Simulation summary

trigonal Mg₅CdS₆ [No. 157]
functional: r2SCAN meta-GGA
calculated band gap: 3.61 eV

Sr2Pb3O8 [P63mc]
functional: r2SCAN meta-GGA
volume: 17.0 Å³ per atom

BaSrTi2O6 [I4mm]
functional: HSE06 hybrid DFT
magnetic moment: 0.00 μB per atom

tetragonal Zn₂SnGeP₄ [No. 82]
functional: HSE06 hybrid DFT
lattice thermal conductivity along a at 300 K by the Boltzmann equation in HSE06: 33.11 W/(m K)
lattice thermal conductivity along b at 300 K by the Boltzmann equation in HSE06: 33.11 W/(m K)
lattice thermal conductivity along c at 300 K by the Boltzmann equation in HSE06: 32.94 W/(m K)
free path beyond which half of the heat is carried at 300 K by the Boltzmann equation in HSE06: 461.8 nm
mean lattice thermal conductivity with one isotope of each element at 300 K by the Boltzmann equation in HSE06: 35.79 W/(m K)
share of the heat-carrying phonons' scattering that is by four-phonon collisions at 300 K by the Boltzmann equation in HSE06: 9.2 %

CaYIn [P63/mmc]
functional: DFT (PBEsol)
logarithmic mean energy of the phonons that couple: 10.3 meV
product of λ and the phonons' mean square energy: 20 meV²

tetragonal RbNaS [No. 129]
functional: r²SCAN+rVV10
shear modulus: 13 GPa
Young's modulus: 34 GPa

tetragonal CaTiN₂ (100) [No. 129]
functional: r²SCAN+rVV10
surface energy: 1.45 J/m²

tetragonal LiGdSb₂ [No. 129]
functional: r2SCAN meta-GGA
formation energy: -0.93 eV per atom

cubic Fe₂MoAl [No. 225]
functional: r²SCAN, with independent particles
film's extinction coefficient k at 365 nm: 3.69
film's refractive index n at 365 nm: 2.75

triclinic SrSiO₃ (001) [No. 2]
functional: r2SCAN meta-GGA
surface energy: 0.46 J/m²

monoclinic TiGeTe₆ [No. 12]
functional: G₀W₀@r²SCAN (with r²SCAN's spin-orbit coupling added)
calculated least direct gap by G0W0 with spin-orbit coupling: 0.71 eV
calculated excess of the least direct gap over the band gap by G0W0 with spin-orbit coupling: 0.12 eV

orthorhombic La₃Ir (031) [No. 62]
functional: r2SCAN meta-GGA
surface energy: 0.77 J/m²